First-principles data

Formula; Symmetry; Case; Method; Remark; Result
RuAl; Pm-3m; step along [1-11] on the (110) surface, unreconstructed, one layer high; LDA on rescaled PBEsol geometries; the same calculation in r2SCAN+rVV10 missed its lab check; step formation energy β per unit length extrapolated to infinite terrace width from 6.1–13.4 Å wide terraces 162.2 meV/Å
Cu; Fm-3m; step along [1-12] on the (110) surface, unreconstructed, one layer high; LDA on rescaled PBEsol geometries; the same calculation in r2SCAN+rVV10 missed its lab check; step formation energy β per unit length extrapolated to infinite terrace width from 4.1–12.4 Å wide terraces 41.2 meV/Å